Calculated properties

A loss peak (mostly the umbrella of CH3 bonded to Ge) in the infrared difference spectrum (after less before, reacting groups only, field normal to the surface, 20 cm-1 line width) of the step CH3* + H* → CH4(g) (at two bonded surface atoms (Ge-CH3 and Ge-H)) on H/Si(110) (H-capped everywhere but the reacting site) (cell area 1.3 nm²) was studied in r2SCAN+rVV10 (remark: the product may have lower forms), where its harmonic frequency ω equals 1230 cm-1.
Within rev-vdW-DF2, the surface reaction SiI2N(C(CH3)(NCH(CH3)2))(CH(CH3)2)(ads) → SiIN(C(CH3)(NCH(CH3)2))(CH(CH3)2)(ads) + I(ads) on CoSi2(110) with Co/Si termination (remark: not checked against measurements) is found to have a reaction energy relative to isolated adsorbed species, without coadsorbate interactions of -0.25 eV.
Within PBE0-D3(BJ) on r2SCAN+rVV10 geometries, the reaction Si-O + HCl → Si-Cl + H-O of one molecule with one Si-O bond in BPSG with an atomic ratio B:P:Si = 3:2:14 (modeled as Si28B6P4O75) (one 1.6 Å bond screened for low product energy, nearest neighbours 4 O for the attacked Si and 1 B plus 1 Si for the leaving O, whose bond angle is 140°) (remark: not checked against measurements; the glass is a bond-switching model) is found to have an energy of the pre-reaction complex relative to the gas-phase molecule and the bare glass of -0.38 eV.
Within r2SCAN+rVV10, wurtzite GaN doped with 8.33% In on the cation sites ((0001) epitaxial film, +2% biaxial strain, alloy modeled by one Ga44In4N48 SQS) is found to have a Bader charge of In (average) of 1.57 e.
Within r2SCAN+rVV10, a loss peak (mostly the Si-H stretch of SiH2 bonded to two Ge; the lower in wavenumber of 2 such) in the infrared difference spectrum (after less before, reacting groups only, field normal to the surface, 20 cm-1 line width) of the step Cl* + H* → HCl(g) (with both atoms from the first of two neighbouring top atoms that aren't dimerised (SiH-Cl and SiH-H); each site atom also has an outer H) on otherwise H-covered Ge(001)-2×1, with its top layer of Si (2.6 nm² cell) (remark: the product may have lower forms) is found to have a harmonic frequency ω of 2145 cm-1.
The recoil ejection of HfF from the surface of HfO2(-111) in its monoclinic phase, terminated by 2.3 terminal and 2.3 bridging OH per square nanometre, with OH then replaced by F at a density of 3.1 per square nanometre (E_kick = 22.49 eV away from the surface along its normal, on HfF as a whole incl. bridging ligands, single run, 6 Hf-O and 1 F-Hf anchoring bonds, Hf 2.66 Å below the topmost atom, 1.31 nm² cell, 0 K, fragment tracked as kicked atoms with attached ligands, dissociated ones removed) was studied in r2SCAN molecular dynamics (remark: may be off, as the trajectory didn't conserve energy well), where its M_frag (atomic spheres) at 11.8 fs equals 0.00 μB, its M_frag (atomic spheres) at 23.8 fs equals 0.00 μB, its M_frag (atomic spheres) at 35.8 fs equals 0.00 μB, its M_frag (atomic spheres) at 49.3 fs equals 0.00 μB, its M_frag (atomic spheres) at 65.8 fs equals 0.00 μB and its M_frag (atomic spheres) at 82.3 fs equals 0.00 μB.
A Si dangling bond (backed by two Ge and one Si) with added S (charge -1; 0.2 Å into the Si0.75Ge0.25 from the Si0.75Ge0.25/SiO2 interface at the channel's lower face; nearest its centre are S at 1.1 Å, Si at 1.1 Å and Si at 2.5 Å) in a stack of HfO2/SiO2 dielectric stack on the (001) surface of Si0.75Ge0.25 constrained in plane to the Si lattice constant was studied in PBEsol on HSE06 geometries (remark: atoms' shifts narrowly missed their lab check; one small model of the interface; the alloy is an ordered stand-in), where its defect-induced initial-state Si 2p CLS of a single atom at 1.1 Å from the centre of the defect equals 0.39 eV, its defect-induced initial-state Si 2p CLS of a single atom at 2.5 Å from the centre of the defect equals -0.37 eV, its defect-induced initial-state Ge 2p CLS of a single atom at 2.6 Å from the centre of the defect equals -0.02 eV, its defect-induced initial-state Ge 2p CLS of a single atom at 2.7 Å from the centre of the defect equals -0.01 eV, its defect-induced initial-state O 1s CLS of a single atom at 3.1 Å from the centre of the defect equals -0.01 eV and its defect-induced initial-state Si 2p CLS of a single atom at 3.2 Å from the centre of the defect equals 0.12 eV.
An O atom (bonded to 1 In and 2 Ga; 3.10 Å from the defect) at interstitial H (charge -1; as a hydroxyl; nearest metals In at 2.3 Å, Ga at 2.5 Å, Ga at 2.6 Å, Ga at 2.7 Å and Zn at 3.0 Å) in amorphous phase of In-Ga-Zn-O with 2:3:1 cation stoichiometry was studied in DFT-r2SCAN (remark: not checked against measurements; a learned potential made the glass; metals trap two of the electrons, and in HSE06 such forms are almost never as stable as charge +1; includes a lasting rearrangement of the glass; without the cell's charged background, about 0.2 eV higher per unit of positive charge; with the core hole its sign may differ), where its initial-state O 1s core-level shift (CLS) from the mean O binding energy in the defect-free film equals 0.00 eV and its O 1s binding energy shift in the initial-state approximation, relative to the same atom without the defect equals -0.32 eV.
Within transition-state theory on rev-vdW-DF2//r2SCAN+rVV10, the reaction O-AlMe2* + MeNH2 → O-AlMe(NHMe)* + CH4 (co-reactant's ligand exchange; following O-H* + AlMe3 → O-AlMe2* + CH4; the grafted Al is bonded to one O and one OH of the surface) on (101) face of α-cristobalite (SiO2) bearing 4.9 single silanols (≡Si–OH) per square nanometre (1.63 nm² supercell) (remark: r2SCAN+rVV10 missed its lab check on barriers) is found to have a log10 of the first-order rate constant in s⁻¹ for barrier crossing from the adsorbed state at 100 °C of 1.8, a log10 of the first-order rate constant in s⁻¹ for barrier crossing from the adsorbed state at 200 °C of 3.9, a log10 of the first-order rate constant in s⁻¹ for barrier crossing from the adsorbed state at 300 °C of 5.3 and a log10 of the first-order rate constant in s⁻¹ for barrier crossing from the adsorbed state at 400 °C of 6.3.
Within DFT-r2SCAN, an O atom (bonded to 4 In; 3.90 Å from the defect) at an O vacancy (charge +2; the missing O was bonded to 3 In; nearest metals In at 2.1 Å, In at 2.1 Å, In at 2.7 Å, Zn at 3.0 Å and In at 3.8 Å) in amorphous In-Zn oxide (In:Zn = 5:1) (remark: not checked against measurements; a learned potential made the glass; without the cell's charged background, about 0.2 eV higher per unit of positive charge; with the core hole its sign may differ) is found to have an initial-state O 1s core-level shift (CLS) from the mean O binding energy in the defect-free film of -0.07 eV and an O 1s binding energy shift in the initial-state approximation, relative to the same atom without the defect of -0.06 eV.
An O atom (neighbours Zn at 1.92 Å (which has 4 O), Zn at 2.01 Å (3 O), Zn at 2.07 Å (4 O), Zn at 2.13 Å (4 O); 2.49 Å from the defect) at an O vacancy (charge 0; the missing O was bonded to 1 In and 3 Zn; nearest metals In at 1.6 Å, Zn at 1.8 Å, Zn at 2.3 Å, Zn at 2.4 Å and Ga at 3.6 Å) in amorphous phase of In-Ga-Zn-O with 1:1:2 cation stoichiometry (broadened by 1 eV, energy scale aligned to the experimental peak of ZnO) was studied in r2SCAN with a full core hole (remark: such values missed their lab check; a learned potential made the glass), where its oxygen K-edge photoabsorption onset (defined by σ reaching 0.25 Mb) equals 531.91 eV, its O K-edge absorption centroid position in the 528–548 eV window equals 538.41 eV, its 1st peak energy in O K-XANES (of 2 peaks) equals 533.7 eV and its O K-edge NEXAFS peak energy (2nd peak out of 2) equals 540.7 eV.
CH2CHCH on Si-precovered (11.5 nm⁻²) Ni-terminated δ-Ni2Si(100), b<a<c (surface cell area 1.05 nm²) was studied in rev-vdW-DF2 (remark: the surface itself rearranges), where its q_ads (Bader) equals -1.26 e, its adsorption-induced work function shift Δφ equals -0.23 eV and its ω_max of the adsorbate (harmonic) equals 3028 cm-1.
Within DFT-r2SCAN, an antimony monovacancy in zinc-blende GaSb (charge -1, atom: Sb with 4 Ga at 2.64 to 2.70 Å, 4.3 Å from the defect) (remark: metastable, as the same atoms form a lower defect) is found to have a ground-state partial charge on antimony from Bader analysis of -0.33 e and a Δq_Bader(Sb) relative to the pristine bulk of -0.02 e.
Within harmonic transition-state theory on r2SCAN+rVV10//rev-vdW-DF2, the reaction RuCp2* → Ru(Cp)* + (Cp)* on Ru(10-15) precovered with 1.8 (Cp) per nm² (surface cell area 1.69 nm²) (remark: the same calculation in rev-vdW-DF2 missed its lab check on clean surfaces' barriers; an adsorbate's ring lies on the surface, and has nearly left its metal; may be too fast, as any rise to the separated fragments isn't counted) is found to have a base-10 logarithm of the forward reaction rate constant in s⁻¹ at 200 °C of 11.1, a base-10 logarithm of the forward reaction rate constant in s⁻¹ at 300 °C of 11.5 and a base-10 logarithm of the forward reaction rate constant in s⁻¹ at 400 °C of 11.8.
Sulfur substituting for carbon neighboring a carbon monovacancy in 4H-CSi (4H polytype, charge +1, Cs symmetry, atom: the defect's S, with 4 Si as neighbours) was studied in RPBE at r2SCAN's lattice, where its Einstein wavenumber ν̃_E in the stiffest direction with the remaining atoms held fixed equals 412 cm-1.
Within transition-state theory with Eckart tunneling on PW6B95-D3(BJ)//ωB97X-D3(BJ), the bimolecular gas-phase exchange Ni(CH2CHCH2)2 + SiCl(CH3)3 → Ni(CH2CHCH2)Cl + Si(CH2CHCH2)(CH3)3 (remark: not checked against measurements) is found to have a base-10 logarithm of the limiting high-pressure rate constant k∞ in cm³ molecule⁻¹ s⁻¹ at 100 °C of -30.9, a base-10 logarithm of the limiting high-pressure rate constant k∞ in cm³ molecule⁻¹ s⁻¹ at 200 °C of -27.5, a base-10 logarithm of the limiting high-pressure rate constant k∞ in cm³ molecule⁻¹ s⁻¹ at 300 °C of -25.4 and a base-10 logarithm of the limiting high-pressure rate constant k∞ in cm³ molecule⁻¹ s⁻¹ at 400 °C of -23.8.
Within PBEsol on HSE06 geometries, Hf on Al's site next to a vacancy of Al in theta-Al2O3 [C2/m] (charge +1, spin 3/2, on the Al site with 4 O at a mean 1.77 Å and the Al site with 4 O at a mean 1.77 Å, about Cs symmetry, nucleus: Al with 6 O at 1.87 to 2.00 Å, 1.89 Å from the atom with the most spin, mean of 2 alike) (remark: the ground state is unsure; the isotropic part lacks core polarization) is found to have an isotropic hyperfine parameter a for ²⁷Al of -7.09 MHz and a ²⁷Al dipolar hyperfine coupling b (A∥ = a_iso + 2b) of 0.29 MHz.
Within HSE06 on r2SCAN geometries, a Ga atom (bonded to 4 O at 1.79 to 1.88 Å) in a-GaZnO (Ga:Zn = 2:1) (quenched structure 7, no defects) (remark: such values missed their lab check; a learned potential made the glass) is found to have a ⁷¹Ga quadrupole coupling constant (C_Q) of 19.4 MHz.
Within G0W0@ωB97X-D3(BJ)//ωB97X-D3(BJ), gaseous RhCl(CO)2 (name: dicarbonylchlororhodium) (remark: not checked against measurements) is found to have an ionization energy of occupied level 1, counted from the highest, degenerate levels grouped of 9.5 eV, an ionization energy of occupied level 2, counted from the highest, degenerate levels grouped of 9.8 eV, an ionization energy of occupied level 3, counted from the highest, degenerate levels grouped of 10.3 eV, an ionization energy of occupied level 4, counted from the highest, degenerate levels grouped of 10.7 eV, an ionization energy of occupied level 5, counted from the highest, degenerate levels grouped of 11.7 eV and an ionization energy of occupied level 6, counted from the highest, degenerate levels grouped of 11.8 eV.
Within ωB97M-V/C-PCM//B3LYP-D4 with no outer waters, the aqueous equilibrium [Zr(H3SiO4)(OH)(H2O)6]²⁺ + H4SiO4 ⇌ [Zr(H3SiO4)2(H2O)6]²⁺ + H2O (ligand, in any protonation state: silicate) (remark: not checked against measurements, and ωB97M-V/SMD's mean absolute error on binding constants is 9.3 log units) is found to have a decadic logarithm of Keq at 25 °C of 3.9.
Within HSE06 ΔSCF on r2SCAN geometries, a Zn atom (neighbours O at 1.91, 1.94 and 2.03 Å; H at 1.65 Å; nearest metal Zn at 2.86 Å; 1.65 Å from the defect) at interstitial H (charge -1; as H on metal; nearest metals Zn at 1.7 Å, Zn at 1.7 Å, Zn at 2.1 Å, Zn at 2.6 Å and In at 3.1 Å) in a-InZnO (In:Zn = 1:5) (remark: not checked against measurements; a learned potential made the glass; usually not the lowest form at this charge; without the cell's charged background, about 0.2 eV higher per unit of positive charge) is found to have a Zn 2p binding energy relative to the average for zinc in the defect-free film of -0.09 eV.
F trapped at a vacancy of V in VC [Fm-3m] (F next to 5 V and 10 C, host C displaced off the lattice sites, including the vacancy's formation, F taken from F2 gas, removed V referred to the pure element) was studied in RPBE on rescaled r2SCAN geometries (remark: not checked against measurements; run without spin, though r2SCAN would give the crystal moments), where its solution energy without ZPE correction equals 0.90 eV and its solution energy with zero-point vibrational energy (ZPVE) evaluated at the r2SCAN level equals 0.92 eV.
the gas-phase OA reaction Ir(hfac)(CO)2 + HCl ⟶ IrH(hfac)Cl(CO)2 (hfac: hexafluoroacetylacetonate) was studied in r2SCAN-D4//ωB97X-D3(BJ) (remark: the same calculation in ωB97M-V missed its lab check on activation energies), where its enthalpy of activation at 298 K (singlet pathway, from separated reactants) equals 56.8 kJ mol⁻¹.
a shorted Hf0.5Zr0.5O2-based FeCAP (Pca21 phase, (111) orientation) with Pt(111) electrodes (10 cation monolayers, chemically ordered alloy, epitaxially strained fcc Pt, ideal abrupt monodomain, nonpolar reference cubic fluorite, at the interface carrying the positive polarization bound charge) was studied in r2SCAN+rVV10 (remark: not checked against measurements; an electrode reconstructed), where its interplanar distance from the film's interfacial cation layer to the nearest electrode plane equals 2.77 Å, its buckling of the interfacial electrode plane equals 0.32 Å, its Bader charge per unit area of the electrode half nearer the interface equals -1.66 e/nm², its average Bader charge of the film's outermost O atoms equals -1.23 e and its furthest extent of the film's oxygen beyond its last cation layer towards the electrode equals 0.82 Å.